Calculations on Zn(0001)/KMgF₃(110) (cubic perovskite structure) with r2SCAN+rVV10 (remark: this method failed a lab check: a work of adhesion's change between two substrates) yield a reversible work per unit area to separate the interface into two free surfaces of 0.39 J/m2, an adhesion work (no more than twice the surface energy of the metal) of 0.39 J/m2 and a θc of 109 °.
Calculations on rhombohedral PdCoO₂(0001) deposited on tetragonal LuPO₄(110) with r2SCAN+rVV10 with HSE06 band edges (remark: this method failed a lab check: a barrier's change between two metals on one substrate) yield an n-type barrier height of 4.21 eV and a p-type barrier height of 4.08 eV.
Calculations on a V₃Si/Si(110) Schottky junction, with Zn segregated at the interface with r2SCAN with HSE06 band edges (remark: this method failed its lab check) yield an n-type barrier height of 0.73 eV and a p-type barrier height of 0.39 eV.
Calculations on S in place of As at the interface of Au(001) on GaAs(001) (1.56×10¹⁴ per cm²) with hybrid DFT (HSE06) (remark: the reference site may not be converged; a lone dopant may differ; an idealized interface; the same calculation in r2SCAN failed its lab check on Si and Ge) yield an interfacial segregation energy relative to bulk GaAs of -0.97 eV.